First-principles data

Q: What does r2SCAN+DMFT at 600 K with a fixed double counting give for MnFeSi2 (space group P21, no. 4) (remark: with mostly assumed scattering)?
A: The electronic contribution to the thermal conductivity of the paramagnetic phase at 600 K (DMFT) is 6.0 W/m·K.

Task: estimate the DFT (PBEsol) result for La3ScS6 (space group R-3) (temperature: 300).
Answer: maximum directional κ_lat at room temperature from the phonon BTE with PBEsol force constants 2.67 W/m·K, κl,avg (300 K, isotopically pure, BTE, PBEsol) 2.39 W/m·K, relative contribution of four-phonon processes to the scattering of heat-carrying modes at room temperature, from the Boltzmann transport equation with the PBEsol functional 5.5 %, MFP above which phonons contribute half of κL at room temperature from the Boltzmann transport equation with PBEsol 61.3 nm, κ_lat (a axis, 300 K, PBEsol BTE) 2.67 W/m·K and lattice thermal conductivity along the b axis at room temperature from the Boltzmann transport equation with PBEsol 2.67 W/m·K